{"formula": "(110)-oriented zinc-blende SiGe surface", "case": "hydrogen-terminated film, 4.0 Å thick", "xc": "HSE06@PBE", "E_vac − E_CBM [eV]": 2.58}
{"formula": "indium arsenide", "case": "(110)-oriented slab, with a thickness of about 11 Å", "xc": "DFT (LDA)", "E_vac − E_CBM [eV]": 4.44}
{"formula": "Hf3S4Se2", "case": "two-dimensional crystal", "xc": "revPBE", "E_vac − E_CBM [eV]": 4.93}
{"formula": "(110)-oriented silica surface", "sg": "I-4", "case": "t_film = 18.8 Å", "xc": "PBE0@PBE", "E_vac − E_CBM [eV]": 3.50, "experiment": "SiO2 (phase not stated): electron affinity 0.9 eV"}
{"formula": "SnSSe", "sg": "C2/m", "case": "two-dimensional crystal, 3-layer", "xc": "optB86b-vdW", "E_vac − E_CBM [eV]": 5.47}
{"formula": "(11-20)-oriented InGaAs2 surface", "sg": "P3m1", "case": "t_film = 4.1 Å", "xc": "DFT-PBEsol", "E_vac − E_CBM [eV]": 3.75}
{"formula": "alpha-gallium telluride", "case": "two-dimensional crystal, 2-layer", "xc": "r2SCAN+D3(BJ)", "E_vac − E_CBM [eV]": 3.85}
{"formula": "SnPtS2Se2", "sg": "Pm", "case": "two-dimensional crystal, 2-layer", "xc": "DFT (LDA)", "remark": "doubtful", "E_vac − E_CBM [eV]": 5.38}
{"formula": "W2S3Se", "case": "neutral Se-on-S antisite (site 3 of 3) in a sheet, 36-atom cell", "xc": "DFT-PBEsol", "remark": "doubtful", "E_vac − E_CBM [eV]": 3.52}
{"formula": "(100)-oriented Y2ScInN4 surface", "sg": "I-4m2", "case": "t_film = 12.0 Å", "xc": "DFT (LDA)", "E_vac − E_CBM [eV]": 2.93}
{"formula": "WMoS4", "sg": "C2/m", "case": "two-dimensional crystal, layer count 1", "xc": "HSE06@PBE", "E_vac − E_CBM [eV]": 3.61}
{"formula": "(11-20)-oriented AuAgI2 surface", "sg": "R3m", "case": "t_film = 6.8 Å", "xc": "DFT-PBE", "remark": "doubtful: the cells may differ in a second way, such as a distortion that only some of them made, so their differences needn't come from the stated change", "E_vac − E_CBM [eV]": 3.78}